Within r2SCAN ΔSCF, an O atom (neighbours Zn at 2.03 Å (which has 4 O), In at 2.10 Å (5 O), In at 2.11 Å (6 O), In at 2.17 Å (6 O); 3.94 Å from the defect) at an O vacancy with one H 2.7 Å away (charge -1; as H on metal; the missing O was bonded to 1 In and 3 Zn; the metals nearest to the vacant site are Zn at 1.6 Å, Zn at 1.8 Å, In at 2.0 Å, Zn at 2.2 Å and Zn at 3.1 Å) in amorphous oxide with a metal composition of In:Ga:Zn = 5:1:6 (remark: not checked against measurements; a learned potential made the glass; it may ionize in a larger cell; metals trap two of the electrons, and in HSE06 such forms are almost never as stable as charge +1; without the cell's charged background, about 0.2 eV higher per unit of positive charge) is found to have a ΔEB(O 1s) with respect to the pristine-film O average of -0.12 eV.
Within DFT (r2SCAN), an In atom (bonded to 5 O; 3.12 Å from the defect) at interstitial H (charge -1; as H on metal; nearest metals Ga at 1.6 Å, In at 2.9 Å, In at 3.1 Å, Zn at 3.2 Å and In at 3.3 Å) in amorphous oxide with a metal composition of In:Ga:Zn = 10:1:1 (remark: such values missed their lab check, which had only other elements; a learned potential made the glass; the structure isn't a minimum in HSE06; usually not the lowest form at this charge; the sign means little, as η is near 1) is found to have a ¹¹⁵In NMR quadrupolar coupling parameter C_Q of -84 MHz and a ηQ of 0.97.
Hf substituting for Ga (Hf_Ga) in gallium monophosphide (GaP) (charge 0, spin 1/2, about D2 symmetry, nucleus: Ga with 4 P at 2.35 to 2.36 Å, 3.9 Å from the atom with the most spin, mean of 4 alike, the higher in isotropic coupling's size of 2 such) was studied in DD-PBE0 on HSE06 geometries (remark: the isotropic part lacks core polarization), where its isotropic hyperfine parameter a(⁶⁹Ga) equals 113 MHz and its anisotropic part (A∥ − a_iso)/2 of the ⁶⁹Ga hyperfine interaction equals 1.92 MHz.
An O atom (bonded to 3 Ga; 3.91 Å from the defect) at interstitial H (charge -1; as H on metal; nearest metals Ga at 1.5 Å, In at 2.5 Å, Ga at 2.8 Å, Ga at 2.9 Å and Ga at 3.2 Å) in amorphous indium-gallium oxide (1:5 In:Ga) was studied in DFT (r2SCAN) (remark: not checked against measurements; a learned potential made the glass; usually not the lowest form at this charge; without the cell's charged background, about 0.2 eV higher per unit of positive charge; with the core hole its sign may differ), where its ΔEB(O 1s, initial state) with respect to the pristine-film O average equals 0.46 eV and its initial-state oxygen 1s core-electron binding energy minus that of the same atom without the defect equals 0.16 eV.
Within DFT-LDA, a bilayer of GaSe-type Ga2SSe (Se-Ga-Ga-S from the bottom) on PtSe2 midway between AbC AbbA and AbC BccB stacking (site letters run upward, cations lowercase and anions uppercase, layers constrained to equal in-plane lattice constants) (remark: not checked against measurements) is found to have an energy relative to AbC AbbA stacking of 18.46 meV per unit cell, a perpendicular distance between facing atomic planes of neighbouring layers of 3.123 Å and a potential step ΔV (upper minus lower vacuum) of -49.0 mV.
Ge–Si bond cleavage in Ge(OH)F2-SiH3 (a cluster model of SiGe) by HF in aqueous solution (associative attack at 1 molar etchant, with 3 more water molecules included explicitly) was studied in r2SCAN-D4/SMD//B3LYP-D4 (remark: this method missed its lab check), where its Gibbs free energy of association of the separated reactants into the reactant complex at 25 °C equals 20.1 kJ mol⁻¹, its free energy of the adduct intermediate relative to the isolated reactants at 25 °C equals 8.6 kJ mol⁻¹, its Gibbs free energy ΔG at 25 °C of the second transition state, in which the Ge–Si bond breaks and H is transferred, referenced to infinitely separated reactants equals 165.4 kJ mol⁻¹ and its product-complex free energy at 25 °C, referenced to the free reactants equals -4.7 kJ mol⁻¹.
HfNBr3* → HfNBr2* + Br* on Hf/N-terminated HfN(100) was studied in optB88-vdW//rev-vdW-DF2 (remark: this method puts whole depositions too far uphill), where its ΔE of reaction with adsorbates at infinite separation equals 0.29 eV.
the elementary step MoOCl4* → MoCl4* + O* on tetragonal MoSi2(112) (Si termination) with N(CH3)2 pre-adsorbed at 3.2 per nm² (simulation cell of 1.24 nm² in the surface plane) was studied in r2SCAN+rVV10//rev-vdW-DF2 (remark: the same calculation in rev-vdW-DF2 missed its lab check on clean surfaces' barriers; only an estimate, as no saddle converged; the clean surface's value is doubtful), where its transition-state energy relative to that on the clean surface, both referenced to the gas phase equals 0.26 eV.
Within r2SCAN molecular dynamics, the recoil ejection of HfF from the surface of amorphous HfO2 with 6.7 OH per nm², then modified (OH replaced by F: 6.7 per nm²) (kick along the outward normal to the group HfF as a whole with ligands that it shared with its neighbours, which has 4 Hf-O, 2 Hf-F and 1 F-Hf bonds to the surface and whose Hf lies 3.49 Å below the highest atom, 1.19 nm² cell at 0 K) (remark: not checked against measurements; a learned potential made the glass) is found to have an estimated residual outward kinetic energy of HfF3O after escape, for a recoil energy of 25.7 eV of 1.06 eV, an estimated residual outward kinetic energy of HfF3O after escape, for a recoil energy of 28.06 eV of 3.22 eV and an estimated residual outward kinetic energy of HfF3O after escape, for a recoil energy of 30.76 eV of 4.72 eV.
Within rev-vdW-DF2, the band of the bend of CH bonded to two C (mixed with the C-C stretch of CH bonded to two C; the 4th highest in wavenumber of 9 such; one mode per cell) at the reacting site after the step N-H* + SiPh(OMe)3 → N-SiPh(OMe)2* + MeOH on β-phase Si3N4 (0001) surface with areal densities of 6.0 NH2/nm² and 6.0 NH/nm² (lateral cell size 1.5 nm²) (remark: not checked against measurements; the product may have lower forms) is found to have an infrared band strength per cell for out-of-plane polarisation of 0.2 km/mol.
hafnium in place of an nickel atom in amorphous Ni60Nb40 (site-averaged) was studied in DFT (r2SCAN) (remark: not checked against measurements; a learned potential made the glass; only 2 sites gave a value), where its E_sub (vs. bulk Hf and bulk Ni) equals 0.93 eV.
The Sn–Sn complex (Sn_Si–Sn_Si) in quartz (silicon(IV) oxide) (space group P3221) (charge -1, spin 1/2, about C1 symmetry, nucleus: Sn with 4 O at 1.94 to 2.03 Å, part of the defect, 2.03 Å from the atom with the most spin) was studied in DD-PBE0 on HSE06 geometries (remark: a lower, rearranged state exists; the isotropic part lacks core polarization), where its ¹¹⁹Sn isotropic hyperfine parameter equals -4675 MHz and its A_dip(¹¹⁹Sn) (A∥ = A_iso + 2A_dip) equals -126 MHz.